MnFeB (No. 12), double counting: fixed, bands: r2scan, kelvin: 600 / r2SCAN+DMFT at 600 K with a fixed double counting, paramagnetic, with an assumed rate for phonons / dc resistivity ρ at T = 600 K (DMFT): 73 μΩ·cm / thermoelectric power calculated within DMFT at 600 K: 0.0 uV/K
CuNi6O12 (No. 119), double counting: following, bands: r2scan, kelvin: 600 / r2SCAN+DMFT at 600 K, paramagnetic, with an assumed rate for phonons / dc resistivity ρ at T = 600 K (DMFT): 630 μΩ·cm